Simulation summary

Task: estimate the r2SCAN+rVV10 result for the (110) surface of Zr5Fe4Co (P4/mmm) (8.8 Å film).
Answer: workfunction 4.21 eV

Q: What does DFT-r2SCAN give for the BaCa4Zn (110) surface (#123) (10.8 Å slab)?
A: The workfunction is 2.65 eV.

Q: What does DFT-r2SCAN give for a thin (11-20)-oriented layer of TiV2C2 (slab thickness of about 7 Å, indexed in the ordered cell, Ti atoms nearest the surface replaced with Cr) (remark: doubtful)?
A: The workfunction is 4.00 eV.

Q: What does BEEF-vdW give for the (100) surface of UCoP2 (P4/nmm) (7.3 Å film) (remark: doubtful)?
A: The workfunction is 4.23 eV.

Task: estimate the DFT-HSE06 result for the Au3Ag2CuIn2 (010) surface (#8) (7.5 Å slab).
Answer: workfunction 4.27 eV

Task: estimate the vdW-DF2 result for the IrPt3Sb8 (0001) surface (#148) (3.7 Å slab).
Answer: workfunction 4.55 eV

Q: What does DFT-PBEsol give for the (100) surface of SrLaCo (Cmcm) (7.8 Å film)?
A: The workfunction is 2.62 eV.

Task: estimate the r2SCAN+rVV10 result for the (001) surface of MnNiP (P4/nmm) (11.6 Å film).
Answer: workfunction 3.72 eV

Task: estimate the r2SCAN+rVV10 result for a 2D form of MnNiSTe (#160) (3-layer) (remark: doubtful).
Answer: workfunction 4.87 eV

Task: estimate the DFT-r2SCAN result for the Ba5As2 (001) surface (#15) (12.9 Å slab).
Answer: workfunction 2.41 eV

Q: What does DFT-HSE06 give for the Nb2Ir2In (100) surface (#127) (7.7 Å slab)?
A: The workfunction is 4.22 eV.

Q: What does PBEsol+D3(BJ) give for a 2D form of SbP (#160) (3-layer) (remark: doubtful)?
A: The workfunction is 3.80 eV.

Task: estimate the DFT-r2SCAN result for the Zr3RhCo2Ga3 (10-10) surface (#189) (12.0 Å slab).
Answer: workfunction 4.04 eV

As measured, Ir (Fm-3m) has a work function of 5.46 eV.
Q: What does DFT-PBEsol give for the fcc Ir (311) surface (#225) (13.9 Å slab)?
A: The workfunction is 5.37 eV.

Task: estimate the DFT-r2SCAN result for the (010) surface of RuAl2 (Fddd) (12.0 Å film).
Answer: workfunction 4.85 eV

Q: What does vdW-DF3-opt1 give for the (11-20) surface of Zr2PbC (P63/mmc) (8.4 Å film)?
A: The workfunction is 3.72 eV.

Q: What does DFT-r2SCAN give for the Ta2MoCo9 (0001) surface (#164) (6.2 Å slab)?
A: The workfunction is 5.04 eV.

Q: What does BEEF-vdW give for the RuCuAl2 (110) surface (#225) (6.3 Å slab)?
A: The workfunction is 4.90 eV.

Task: estimate the DFT-r2SCAN result for the (10-10) surface of Mg3La3AuIn2 (P-62m) (19.9 Å film).
Answer: workfunction 2.92 eV

Q: What does TM give for the (110) surface of RuCuGa2 (P4/mmm) (6.6 Å film)?
A: The workfunction is 4.74 eV.

Q: What does HISS give for the NbPdSi (110) surface (#62) (9.7 Å slab)?
A: The workfunction is 4.18 eV.

Task: estimate the vdW-DF result for the Nb2Co2In (100) surface (#127) (14.0 Å slab).
Answer: workfunction 3.74 eV

Q: What does DFT-HSE06 give for the (110) surface of W5As4 (I4/m) (13.6 Å film)?
A: The workfunction is 4.13 eV.

Task: estimate the TM result for a thin (010)-oriented layer of Hf2TiIrO8 (approximately 10 Å in thickness, {110}-oriented with respect to the parent tetragonal axes).
Answer: workfunction 5.55 eV

Q: What does DFT-PBEsol give for the TaPt2Ni (100) surface (#59) (4.4 Å slab) (remark: doubtful: the cell's symmetry or starting geometry may have kept it from a lower structure)?
A: The workfunction is 5.09 eV.

Task: estimate the DFT-HSE06 result for the YFeB (100) surface (#129) (3.5 Å slab) (remark: doubtful).
Answer: workfunction 3.76 eV

Task: estimate the r2SCAN+rVV10 result for a 2D form of FeRhSe2 (#115) (3-layer).
Answer: workfunction 4.19 eV

Task: estimate the AM05 result for the Hf2NiAg3 (110) surface (#99) (7.2 Å slab).
Answer: workfunction 3.99 eV

Task: estimate the DFT-HSE06 result for the Mg4Pd2GaAl (11-20) surface (#187) (6.6 Å slab).
Answer: workfunction 4.02 eV

Task: estimate the HSEsol+SOC result for a (100) film of Rh2CoSe6 (about 9 Å thick (on the ordered crystal's own axes)).
Answer: workfunction 5.22 eV

Q: What does DFT-r2SCAN give for the (101) surface of Pd5Cu4 (I4/mmm) (6.7 Å film)?
A: The workfunction is 4.89 eV.

Q: What does DFT-r2SCAN give for the HfZr5C4 (100) surface (#12) (6.9 Å slab)?
A: The workfunction is 3.14 eV.